Computed values

cubic GaZnScCa (F-43m, cubic); DFT-r2SCAN; mean density of states in a window of roughly ±0.2 eV centred on EF: 0.463 states/eV per atom; average electron speed at the Fermi level: 4.902 10⁵ m/s